Q: What does r2SCAN meta-GGA give for a Zr vacancy defect in Zr₃Al in Pm3̄m, no. 221 (remark: not checked against measurements)?
A: The ΔVm is -0.3 Å³, the effective attempt frequency ν* from the Vineyard formula is 35 THz and the imaginary mode frequency at the transition state (absolute value) is 2.0 THz.

Task: estimate the r2SCAN meta-GGA result for interstitial Ca in Al₄Ca in I4/mmm, no. 139 (remark: not checked against measurements; a lower path may exist).
Answer: in-plane migration volume ΔVm (basal plane) 5.8 Å³, effective attempt frequency from the Vineyard formula, within the basal plane 26 THz and magnitude of the imaginary frequency at the saddle point for basal-plane migration 1.8 THz

Task: estimate the r2SCAN meta-GGA result for a Si vacancy defect in Rh₂Si in Pnma, no. 62 (remark: not checked against measurements; a lower path may exist).
Answer: pressure derivative of the migration enthalpy, ∂Hm/∂p, for hops along c 7.5 Å³, ν* (Vineyard), ∥ c 13 THz and modulus of the saddle-point imaginary phonon frequency for c-axis migration 6.4 THz

Q: What does r2SCAN meta-GGA give for interstitial Si in TiSi₂ in Cmcm, no. 63 (remark: not checked against measurements)?
A: The activation volume of migration along the b axis is 3.3 Å³, the effective attempt frequency ν* from the Vineyard formula, b direction is 15 THz and the absolute value of the imaginary vibrational frequency of the transition state for the hop along b is 4.1 THz.

Q: What does r2SCAN meta-GGA give for paired Rh and Si vacancies in RhSi in Pnma, no. 62 (remark: not checked against measurements; a lower path may exist)?
A: The a-axis migration volume is -4.0 Å³, the Vineyard prefactor for migration along a is 610 THz and the modulus of the transition state's imaginary vibrational frequency for the jump along the a axis is 3.3 THz.

Task: estimate the r2SCAN meta-GGA result for Hf-Si divacancy in HfSi in Pnma (remark: not checked against measurements; a lower path may exist).
Answer: a-axis migration volume -1.8 Å³, Vineyard prefactor for migration along a 60 THz and modulus of the transition state's imaginary vibrational frequency for the jump along the a axis 1.4 THz

Task: estimate the r2SCAN meta-GGA result for a Cu vacancy defect in CuAl in C2/m, no. 12 (cell with β = 125°) (remark: not checked against measurements).
Answer: a-axis migration volume 2.6 Å³, Vineyard prefactor for migration along a 22 THz and modulus of the transition state's imaginary vibrational frequency for the jump along the a axis 3.3 THz

Task: estimate the r2SCAN meta-GGA result for Si vacancy in TaSi2 in P6222 (remark: not checked against measurements).
Answer: pressure derivative of the migration enthalpy, ∂Hm/∂p, for hops along c 2.3 Å³, ν* (Vineyard), ∥ c 7.0 THz and modulus of the saddle-point imaginary phonon frequency for c-axis migration 4.2 THz

Task: estimate the r2SCAN meta-GGA result for interstitial Al in Al₃Hf in I4/mmm, no. 139 (D022 structure) (remark: not checked against measurements).
Answer: in-plane migration volume ΔVm (basal plane) 4.2 Å³, effective attempt frequency from the Vineyard formula, within the basal plane 2.7 THz and magnitude of the imaginary frequency at the saddle point for basal-plane migration 3.7 THz

Q: What does r2SCAN meta-GGA give for complex of one Ca atom on an Al site and one Al vacancy in Al₂Ca in Fd3̄m, no. 227 (remark: not checked against measurements)?
A: The ΔVm is 8.3 Å³, the effective attempt frequency ν* from the Vineyard formula is 2.1 THz and the imaginary mode frequency at the transition state (absolute value) is 3.8 THz.

Q: What does r2SCAN meta-GGA give for paired Al and Ti vacancies in Al₂Ti in Cmmm, no. 65 (with the a axis shorter than b) (remark: not checked against measurements; a lower path may exist; uses lower magnetic states in which it wasn't relaxed)?
A: The a-axis migration volume is 0.0 Å³, the Vineyard prefactor for migration along a is 31 THz and the modulus of the transition state's imaginary vibrational frequency for the jump along the a axis is 3.1 THz.

Task: estimate the r2SCAN meta-GGA result for an Al vacancy defect in Cu₂Al₃ in P3̄m1, no. 164 (remark: not checked against measurements; its lowest form is Cu vacancy plus Cu on Al's site).
Answer: in-plane migration volume ΔVm (basal plane) 5.8 Å³, effective attempt frequency from the Vineyard formula, within the basal plane 1.4 THz and magnitude of the imaginary frequency at the saddle point for basal-plane migration 2.3 THz

Q: What does r2SCAN meta-GGA give for complex of one Ti atom on an Si site and one Si vacancy in Ti₅Si₃ in P6₃/mcm, no. 193 (remark: not checked against measurements; a lower path may exist; uses lower magnetic states in which it wasn't relaxed)?
A: The in-plane migration volume ΔVm (basal plane) is 4.4 Å³, the effective attempt frequency from the Vineyard formula, within the basal plane is 160 THz and the magnitude of the imaginary frequency at the saddle point for basal-plane migration is 3.3 THz.

Q: What does r2SCAN meta-GGA give for complex of one Zr atom on an Si site and one Si vacancy in Zr₂Si in I4/mcm, no. 140 (remark: not checked against measurements)?
A: The pressure derivative of the migration enthalpy, ∂Hm/∂p, for hops along c is 6.6 Å³, the ν* (Vineyard), ∥ c is 61 THz and the modulus of the saddle-point imaginary phonon frequency for c-axis migration is 5.5 THz.

Task: estimate the r2SCAN meta-GGA result for an Al vacancy defect in Al₅Mo in R3̄c, no. 167 (remark: not checked against measurements).
Answer: in-plane migration volume ΔVm (basal plane) 1.6 Å³, effective attempt frequency from the Vineyard formula, within the basal plane 4.3 THz and magnitude of the imaginary frequency at the saddle point for basal-plane migration 3.3 THz

Task: estimate the r2SCAN meta-GGA result for paired Al and Re vacancies in Al₆Re in Cmcm, no. 63 (remark: not checked against measurements; a lower path may exist; may depend on the cell's size; uses lower magnetic states in which it wasn't relaxed).
Answer: activation volume of migration along the b axis 1.1 Å³, effective attempt frequency ν* from the Vineyard formula, b direction 360 THz and absolute value of the imaginary vibrational frequency of the transition state for the hop along b 3.0 THz

Q: What does r2SCAN meta-GGA give for an Ir vacancy defect in IrSi in Pnma, no. 62 (remark: not checked against measurements; the perfect crystal would probably distort at 0 K; a lower path may exist; the crystal distorts easily, so it may depend on the cell)?
A: The a-axis migration volume is 2.0 Å³, the Vineyard prefactor for migration along a is 3.4 THz and the modulus of the transition state's imaginary vibrational frequency for the jump along the a axis is 1.8 THz.